DFT results

crystal  functional  remark  zero-frequency dielectric constant
a-Si0.71Al0.29O1.172N0.456  r2SCAN meta-GGA  a learned potential made the glass  6.46